Calculated properties

crystal; symmetry; functional; result
PF5; I4/m; r²SCAN+rVV10; "modulus of elasticity in shear 18.9 GPa; Young's modulus (Y) 45.8 GPa; Poisson's ratio σ 0.21; density 3.11 g/cc; modulus of hydrostatic compression 16.1 GPa; universal anisotropy factor AU 8.2"
dolomite-type Mg0.5Cd0.5CO3; -; r²SCAN shifted to the HSE06 gap; "n⊥c (λ = 589 nm) 1.78; c-axis refractive index at 589 nm 1.58"